Computed values

C$_{7}$H$_{9}$N$_{2}$NaO$_{6}$ (P$\bar{1}$), conduction electrons by HSE06 + SOC (remark: The electrons are so heavy that they may hop rather than move in bands, which the calculation assumes) -> maximum PF/τ at room temperature 1.4 ×10¹⁰ W/(m K² s), maximum PF/τ at 600 K 1.6 ×10¹⁰ W/(m K² s), maximum PF/τ at 900 K 2.2 ×10¹⁰ W/(m K² s)
B$_{4}$BiH$_{3}$O$_{9}$ (P$\bar{1}$), conduction electrons by HSE06 + SOC (remark: The electrons are so heavy that they may hop rather than move in bands, which the calculation assumes) -> maximum PF/τ at room temperature 3.5 ×10¹⁰ W/(m K² s), maximum PF/τ at 600 K 4.5 ×10¹⁰ W/(m K² s), maximum PF/τ at 900 K 4.6 ×10¹⁰ W/(m K² s)